Task: estimate the DFT-PBEsol result for Bi substituting for Cd in CdGe2O5 in P-1 (1 in 4).
Answer: substitution energy E_sub 1.20 eV

Task: estimate the WC result for the (110) surface of Pb2SeTe in P2/m (7.7 Å film).
Answer: E_vac − E_VBM 4.72 eV

Task: estimate the r²SCAN+D3(BJ) result for the (10-10) surface of TiPdIn in P63/mmc (12.0 Å film).
Answer: work function Φ 4.81 eV

Task: estimate the DFT-HSE06 result for Ta4CrW3N4 in I4mm.
Answer: calculated bandgap 0.00 eV

Q: What does MS-B86bl give for the (10-10) surface of CaMgPt2Al2 in P-3m1 (15.2 Å film)?
A: The calculated bandgap is 0.00 eV.

Q: What does r²SCAN0 give for Ag₂RbCsSSe in No. 6?
A: The calculated bandgap is 3.50 eV.

Q: What does r²SCAN+D3(BJ)-ATM give for Y₃ScAl₄ intermetallic in No. 123?
A: The ΔHf is -0.47 eV/atom.

Task: estimate the SevenNet-0 (machine-learned potential) result for the (100) face of Zr₃NbBi intermetallic in No. 12 (10.9 Å thick).
Answer: surface energy σ 1.35 J m⁻²